Calculated properties

| compound | system | method | remark | result |
|---|---|---|---|---|
| Ge(SiH3)3-SiH3 + OH⁻ + N(CH3)4⁺ reaction (aqueous, Ge-Si cleavage, SiGe cluster model) | 3 additional explicit water molecules, 1 M preassociated etchant, direct pathway without adduct formation | PBE0-D3(BJ)/SMD//B3LYP-D4 | this method missed its lab check; in ωB97M-V/SMD it lies below a neighboring minimum, so is no barrier from that side | free energy ΔG at 25 °C of the first activated complex, in which Ge-O forms as Ge-Si breaks, taking the separated reactants as zero 117.9 kJ mol⁻¹ |
| the aqueous oxidation of the Si-Si bond of Si(OH)3-SiH(SiH3)2 (a cluster model of silicon) by H2O2 | 3 further explicit waters, etchant at 1 mol/L, multistep oxidation | ωB97M-V/SMD//B3LYP-D4 | this method missed its lab check; in ωB97M-V/SMD it lies below a neighboring minimum, so is no barrier from that side | relative Gibbs energy of TS1 (Si-O bond forming and H transfer, 25 °C, separated reactants taken as zero) 73.1 kJ mol⁻¹ |
| breaking of the Ga-O bond by H3PO4(aq) in gallium silicate modeled as the cluster Ga(OH)2(H2O)-OSi(OH)3 | pathway with the entering group first bound to the metal, at 1 M etchant with 3 more explicit waters | LC-ωPBE-D3(BJ)/SMD//B3LYP-D4 | this method missed its lab check; in ωB97M-V/SMD it lies below a neighboring minimum, so is no barrier from that side; includes the metal's uptake of water; the metal may hold too few waters; forms with a further bridge, which can be much lower, were left out | relative Gibbs energy of TS1 (Ga-O bond forming and H transfer, 25 °C, separated reactants taken as zero) -2.4 kJ mol⁻¹; G(TS3, H transfer) − G(isolated reactants) at 25 °C -28.1 kJ mol⁻¹ |
| aqueous cleavage of the B-O bond of BF2-OSi(OH)3 (a cluster model of borosilicate glass) by HO2⁻ (keeping its O-O bond) | associative attack at 1 molar etchant, with 3 more water molecules included explicitly | ωB97M-V/SMD//B3LYP-D4 | this method missed its lab check; no saddle was found, so a constrained structure stands in for it | free energy of TS1 with respect to the isolated reactants at 25 °C (B–O formation with 2 H transfers) -13.5 kJ mol⁻¹; Gibbs free energy of TS3 (B-O bond cleavage) relative to the separated reactants at 25 °C -2.4 kJ mol⁻¹ |
| silicon cluster Si(SiH3)(OH)2-H: Si-H cleavage by aqueous OH⁻ with N(CH3)4⁺ | with 3 extra water molecules treated explicitly, 1 mol L⁻¹ preassembled etchant, via an associative pathway | ωB97M-V/SMD//B3LYP-D4 | this method missed its lab check; no saddle was found, so a constrained structure stands in for it | ΔG of TS1 for Si-O bond formation at 25 °C with respect to the separate reactants 22.2 kJ mol⁻¹ |
| aqueous cleavage of the Si-O bond of Si((CH2)3NH2)(OH)2-OSiH3 (a cluster model of a low-k film or a silane's monolayer) by H3PO4 | associative attack at 1 molar etchant, with 3 more water molecules included explicitly | r2SCAN-D4/SMD//B3LYP-D4 | this method missed its lab check; in ωB97M-V/SMD it lies below a neighboring minimum, so is no barrier from that side | ΔG of TS1 for Si-O bond formation at 25 °C with respect to the separate reactants 10.9 kJ mol⁻¹ |
| aqueous-phase oxidation of the Si-Si bond of SiH(OSiH3)(SiH3)-SiH3 (Si native-oxide cluster model) by H2O2 + HF | extra explicit H2O: 3, etchant: 1 M and preassociated, oxidation: multistep | ωB97M-V/SMD//B3LYP-D4 | this method missed its lab check; in ωB97M-V/SMD it lies below a neighboring minimum, so is no barrier from that side | free energy of TS1 with respect to the isolated reactants at 25 °C (Si–O formation with 2 H transfers) 72.4 kJ mol⁻¹ |
| the aqueous oxidation of the Si-Si bond of SiH(SiH3)F-SiH3 (a cluster model of silicon) by H2O2 with HF | 3 further explicit waters, etchant at 1 mol/L, its parts already together, multistep oxidation | DLPNO-CCSD(T)/CBS//B3LYP-D4 plus ωB97M-V/SMD solvation | this method missed its lab check; in ωB97M-V/SMD it lies below a neighboring minimum, so is no barrier from that side | relative Gibbs energy of TS1 (Si-O bond forming and H transfer, 25 °C, separated reactants taken as zero) 51.8 kJ mol⁻¹ |